First-principles data

| crystal | space group | case | functional | density of states within about 0.2 eV of the Fermi level [states/eV per atom] |
|---|---|---|---|---|
| SrCa2Au | P4mm | (110) face, thickness t = 8.0 Å | LDA | 0.827 |
| La4AgZn2Al | R-3m | (10-10) surface, 7.6 Å film | HSE | 0.846 |